First-principles data

Crystal  Symmetry  Theory  InGaAsBi–InGaAsSb mixing energy (R3m endmembers as reference) [meV/atom]  Highest phonon frequency at q = 0 for the cell used in the calculation [cm⁻¹]
In₄Ga₄As₄BiSb₃  R3m, No. 160  GGA-PBEsol  1.237  239.9